Computed values

| Formula | Theory | E_f [eV per atom] |
|---|---|---|
| hexagonal W2N3 | r2SCAN+rVV10 | -0.24 |